{"compound": "Au2AgZn4", "space_group": "R-3m", "system": "(0001) surface, 20.7 Å film", "method": "DFT (r2SCAN)", "work function [eV]": 4.2}
{"compound": "Y3PtIn3Sn2(10-10) slab", "space_group": "P-62m", "system": "slab thickness = 6.5 Å", "method": "rev-vdW-DF2", "remark": "doubtful", "work function [eV]": 3.8}
{"compound": "Hf3ZnO(110) slab", "space_group": "Cmcm", "system": "slab thickness = 6.4 Å", "method": "vdW-DF-C09", "work function [eV]": 3.0}
{"compound": "VHf2NbC4", "space_group": "C2/m", "system": "(010) surface, 4.7 Å film", "method": "GAM", "work function [eV]": 3.8}
{"compound": "In5AlAs3Sb3(110) slab", "space_group": "Amm2", "system": "slab thickness = 8.2 Å", "method": "DFT (LDA)", "work function [eV]": 4.4}
{"compound": "HfTaS2Se2", "space_group": "Cm", "system": "free-standing 2D crystal, 1-layer", "method": "r2SCAN+D3(BJ)", "remark": "doubtful", "work function [eV]": 5.0}
{"compound": "Sc2Cu2Sn", "space_group": "Cmmm", "system": "(110) surface, 11.8 Å film", "method": "DFT-PBEsol", "work function [eV]": 3.4}
{"compound": "CaCu4Zn4(100) slab", "space_group": "I4/m", "system": "slab thickness = 8.2 Å", "method": "DFT (r2SCAN)", "remark": "doubtful: the cells may differ in a second way, such as a distortion that only some of them made, so their differences needn't come from the stated change", "work function [eV]": 3.8}
{"compound": "Pt2PdSi4(11-20) slab", "space_group": "R-3m", "system": "slab thickness = 9.6 Å", "method": "HISS", "work function [eV]": 4.9}
{"compound": "HfZr4Ag(110) slab", "space_group": "P4/mmm", "system": "slab thickness = 8.8 Å", "method": "DFT-PBEsol", "work function [eV]": 3.9}
{"compound": "Fe4IrAl5", "system": "(110)-cut slab, ca. 8 Å thick", "method": "HSE12", "remark": "doubtful", "work function [eV]": 4.7}
{"compound": "Fe2Pt2Ni3(101) slab", "space_group": "I4/mmm", "system": "slab thickness = 7.8 Å", "method": "DFT-PBEsol", "work function [eV]": 4.8}
{"compound": "LaGe(100) slab", "space_group": "Cmcm", "system": "slab thickness = 11.3 Å", "method": "HISS", "work function [eV]": 3.5}
{"compound": "ScSbTe(100) slab", "space_group": "I4/mmm", "system": "slab thickness = 8.3 Å", "method": "DFT (r2SCAN)", "work function [eV]": 4.3}
{"compound": "Mo3Ag", "space_group": "Cmmm", "system": "(010) surface, 8.7 Å film", "method": "hybrid DFT (HSE06)", "work function [eV]": 4.5}
{"compound": "HfSn2PtSe8", "system": "gallium atom occupying a tin lattice site (site 2 of 2) in a sheet, on 1 of 6 sublattice sites", "method": "hybrid DFT (HSE06)", "work function [eV]": 6.1}
{"compound": "Ba3Mg2(101) slab", "space_group": "P4/mmm", "system": "slab thickness = 8.4 Å", "method": "DFT (r2SCAN)", "work function [eV]": 2.6}
{"compound": "Rh7Ni2(10-10) slab", "space_group": "P-31m", "system": "slab thickness = 7.9 Å", "method": "hybrid DFT (HSE06)", "remark": "doubtful", "work function [eV]": 4.5}
{"compound": "Hf5ZrRu6", "space_group": "Cmmm", "system": "(010) surface, 13.6 Å film", "method": "DFT (r2SCAN)", "work function [eV]": 4.3}
{"compound": "Y3GaSi3(100) slab", "space_group": "Imm2", "system": "slab thickness = 9.7 Å", "method": "DFT-PBEsol", "work function [eV]": 3.8}
{"compound": "La2AgSi", "system": "(010)-cut slab, ~9 Å thick, indexed on the ordered crystal's axes, outermost Ag replaced by Au", "method": "AM05", "work function [eV]": 2.4}
{"compound": "WIr2Al8(001) slab", "space_group": "Immm", "system": "slab thickness = 16.5 Å", "method": "DFT-PBEsol", "work function [eV]": 4.8}
{"compound": "WCr3", "system": "(110)-cut slab, roughly 8 Å in thickness, outermost Cr sites occupied by Mo", "method": "HSE12", "work function [eV]": 5.2}
{"compound": "RuPt4Pd(110) slab", "space_group": "P4/mmm", "system": "slab thickness = 3.9 Å", "method": "r2SCAN+D3(BJ)", "work function [eV]": 5.6}